crystal, theory, remark, defect formation energy [eV]
fourfold vacancy beside Sc in HfO2 at Δμ(O) = −4.1 eV, "VASP (PBEsol, Makov-Payne)", Fermi level 2 eV below the conduction edge, 1.87